Formula, Symmetry, System, Method, Remark, Result
gaseous SnH2(OH2), -, name: aquadihydridotin, B2GP-PLYP-D3(BJ)//ωB97X-D3(BJ), not checked against measurements, vertical ionization energy 8.25 eV; adiabatic ionization energy (the cation is in loosely held pieces) 6.98 eV; vertical electron affinity 0.15 eV; adiabatic electron affinity (the anion is in loosely held pieces) 1.06 eV; anion vertical detachment energy (the anion is in loosely held pieces) 1.52 eV
one absorbed water molecule (undissociated or split into a hydroxyl pair) in an amorphous oxide with cation ratio In:Ga:Zn = 1:2:1, -, "charge 0, as two hydroxyls, with O bonded to Ga at 1.92 Å, Ga at 2.03 Å, and O bonded to Ga at 1.92 Å, Ga at 2.03 Å", DFT (r2SCAN), a learned potential made the glass, "highest harmonic wavenumber of the defect's atoms, with the host held 3606 cm-1; mean Bader charge of that O -1.29 e"
"single Mn atom on free-standing monolayer 1H-WSe₂ with a V_WSe3 vacancy complex (one W and three neighbouring Se, cut from the upper face)", -, "where it lands from above, in a periodic sheet of 77 atoms", r²SCAN+rVV10, -, highest filled level relative to the vacuum (on the atom's side) -5.21 eV; lowest empty level relative to the vacuum (on the atom's side) -4.76 eV
LaNi₂AsN, No. 63, "r2SCAN structure, axes a < c < b", DFT (PBEsol), -, ballistic conductance per area (across the (001) plane) 0.503 ×10¹⁵ S/m²; ballistic conductance per area (across the (100) plane) 0.544 ×10¹⁵ S/m²; ballistic conductance per area (across the (010) plane) 0.438 ×10¹⁵ S/m²; ballistic conductance per area (across the (110) plane) 0.540 ×10¹⁵ S/m²; ballistic conductance per area (across the (101) plane) 0.535 ×10¹⁵ S/m²; ballistic conductance per area (across the (011) plane) 0.510 ×10¹⁵ S/m²